Calculations on V5W4 (P-3m1) with GGA-PBEsol yield a bulk modulus of 252 GPa.

With GGA-PBEsol, we obtain for Ti2NbAl5 (I4/mmm) a bulk modulus of 126 GPa.

With GGA-PBEsol, we obtain for AgPdO2 (Pmmm) a bulk modulus of 140 GPa.

Calculations on KY2NbO6 (R3) with MACE-MPA-0 (machine-learned potential) yield a bulk modulus of 99 GPa.

With SevenNet-0 (machine-learned potential), we obtain for Ta3Nb2N5 (P-6m2) a bulk modulus of 333 GPa.

With SevenNet-l3i5 (machine-learned potential), we obtain for Ba2NiSi3 (Pmm2) a bulk modulus of 54 GPa.

With GGA-PBEsol, we obtain for Rb2Li4PSb (Pmm2) a bulk modulus of 20 GPa.

Calculations on Rb2NaRhF6 (Fm-3m) with GGA-PBEsol yield a bulk modulus of 46 GPa.

Calculations on In7PAs4Sb2 (R3m) with PET-MAD-S 1.6 (machine-learned potential) yield a bulk modulus of 52 GPa.

Calculations on MnAl2S2Se2 (P1) with SevenNet-l3i5 (machine-learned potential) yield a bulk modulus of 38 GPa.

With PET-MAD-S 1.6+D3(BJ) (machine-learned potential), we obtain for ZnGa2SnO6 (P-3m1) a bulk modulus of 76 GPa.

Calculations on KTl2TaSe4 (I-42m) with GGA-PBEsol yield a bulk modulus of 21 GPa.